Calculated properties

Compound & Space group & Case & Functional & Electronic DOS in a window of about ±0.2 eV centered on the Fermi energy [states/eV per atom] \\
\hline
TiNb$_2$Ga$_2$(101) slab & P4/mbm & film thickness 12.4 Å & HSE & 0.465 \\
CaRu$_2$GeAs(100) slab & I4mm & film thickness 8.4 Å & r²SCAN & 0.692 \\
ordered TiNiGe$_{0.5}$Si$_{0.5}$(010) slab & Pmc2$_1$ & film thickness 7.0 Å & vdW-DF-cx & 1.030 \\
TaTe$_2$ & R3m & atomically thin sheet, number of layers: 2 & r2SCAN+rVV10 & 0.873 \\